compound; space group; functional; bulk modulus B [GPa]
Pb3CdS4; Pmmm, no. 47; GAM; 48